First-principles data

Cd$_{2}$Zn$_{2}$S$_{3}$Se [#42]
functional: MS0
remark: doubtful: it includes the strain energy of another functional's geometry
ΔE$_{f}$: -0.70 eV/atom

RhPtPd$_{2}$Ga$_{2}$ [#26], (110) surface plane, film thickness 10.8 Å
functional: PBEsol
vacuum work function: 4.82 eV

LaCuIn2 [Cmcm]
functional: LDA
electronic DOS in a window of about ±0.2 eV centered on the Fermi energy: 0.493 states/eV per atom

Ca$_{2}$SnTe$_{3}$ [#71]
functional: HISS
computed VBM–CBM gap: 1.69 eV

AsP$_{5}$ [#8], ultrathin sheet, 1L
functional: PET-MAD-S 1.6+D3(BJ) (machine-learned potential)
cleavage energy E$_{cl}$: 0.39 J m-2

ZrVS$_{2}$Se$_{2}$ [#10], ultrathin sheet, 1L
functional: PBEsol+DMFT
largest lasting magnetic moment of any d shell in the paramagnetic regime: 1.064 μB
largest instantaneous d-electron local moment: 1.958 μB
QP mass enhancement: 1.870

MgPtSn [#189], Ni-on-Pt substitution (Ni$_{Pt}$) (next to 3 Mg and 6 Sn), 1/9 substitution
functional: PET-OMat-S (machine-learned potential)
energy of substitution: 0.83 eV

Mg$_{2}$Ru$_{2}$Sn [#127]
functional: r²SCAN
unit-cell edge length a: 6.587 Å
c-axis lattice parameter: 4.203 Å
ρ: 6.729 g cm⁻³
avg. NN distance r$_{NN}$: 2.625 Å
shortest nearest-neighbor distance: 2.436 Å

MnGa$_{12}$ [#204], (001) surface plane, film thickness 3.7 Å
functional: r²SCAN
E$_{surf}$: 0.64 J m-2

Ca$_{2}$Pt$_{6}$Si$_{3}$ [#157], neutral Ca-site vacancy (V$_{Ca}$), 33-site supercell
functional: HSE06
electronic DOS in a window of about ±0.4 eV centered on the Fermi energy: 0.311 states/eV per atom

Ba$_{3}$RuSb$_{2}$O$_{6}$ [#164]
functional: HSE06
remark: doubtful: it includes the strain energy of another functional's geometry
ΔE$_{f}$: -1.75 eV/atom

CuAuF$_{5}$ [#15], neutral F-site vacancy (V$_{F}$) (next to 1 Au), 28-atom host supercell, chemical potentials taken from the elemental phases
functional: rVV10
energy of formation: 2.18 eV